SnGeSe3 in P21/c, monoclinic | rev-vdW-DF2 | formation energy: -0.32 eV per atom
MoTa3C2 in P3m1, trigonal, point defect N_C (next to 3 Mo and 3 Ta), 1 of 8 replaced | DFT (LDA) | density of states within about 0.4 eV of the Fermi level: 0.364 states/eV per atom
Mn3CrV4 in P4/mmm, tetragonal | SevenNet-0 (machine-learned potential) | volume: 11.9 Å³ per atom
MnCr5Si2 in P-4m2, tetragonal, point defect Si_Cr^{0} (site 2 of 2), pure-element reservoirs, 32-atom supercell | WC (remark: doubtful: it includes the strain energy of another functional's geometry) | formation energy: 0.74 eV
Pt3TeS5, point defect V_Pt^{0} (next to 5 S and 1 Te) in a sheet, 27 atoms/cell | hybrid DFT (HSE06) | theoretical widest gap near the Fermi level: 0.915 eV | theoretical gap between filled and empty levels: 0.915 eV
Ti2SiMoC4 in P3m1, trigonal | DFT (r2SCAN) | density of states within about 0.4 eV of the Fermi level: 0.280 states/eV per atom
YLaSbO2 in I4mm, tetragonal, point defect V_Sb^{0}, 25 atoms/cell | rev-vdW-DF2 (remark: doubtful: the cell's symmetry or starting geometry may have kept it from a lower structure) | density of states within about 0.4 eV of the Fermi level: 0.210 states/eV per atom
FeMnYGe2 in I-4m2, tetragonal | DFT (r2SCAN) | density of states within about 0.2 eV of the Fermi level: 0.550 states/eV per atom | spin polarisation near the Fermi level: -32.87 % | largest spin moment on one atom: 3.516 μB